Calculated properties

According to PBEsol+D3(BJ), tetragonal Cs2KRbSe2 (space group No. 115) has an electron band mass of 0.32 m_0.
According to SOGGA, rhombohedral InScO3 (space group No. 161) has an electron band mass of 0.38 m_0.
According to DFT-r2SCAN, cubic K2MgZnF6 (space group No. 225) has an electron band mass of 0.53 m_0.
At the DFT-r2SCAN level, monoclinic Rb2K2AuICl2 (space group No. 10) shows an electron band mass of 0.62 m_0.